Calculated properties

With r²SCAN0, we obtain for Ca2SSe (P4/mmm, no. 123) a calculated smallest valence-to-conduction band gap at the same k-point of 4.199 eV.
Calculations on stannite Cu2CdSiTe4 (I-42m) (+0.5% biaxial strain in the (001) plane) with evGW@r²SCAN yield a calculated smallest valence-to-conduction band gap at the same k-point of 1.157 eV.